Calculated properties

We ran HSE on a Sn substitutional on Se (Sn_{Se}) in cristobalite-like germanium diselenide (I-42d, No. 122) (remark: the host's gap may be too narrow) and found that its (+2/0) transition level above the valence band is 0.67 eV, its (+2/0) transition level below the conduction band is 1.80 eV, its (0/-2) transition level above the valence band is 1.85 eV and its (0/-2) transition level below the conduction band is 0.62 eV. We ran DD-r²SCAN on Rh on Ge's site in diamond-cubic Ge (Fd-3m) (net spin 0 μB at charge +1 and 1 μB at charge 0) and found that its (+1/0) donor level above the valence band is 0.26 eV and its donor ionization energy (+1/0) is 0.44 eV.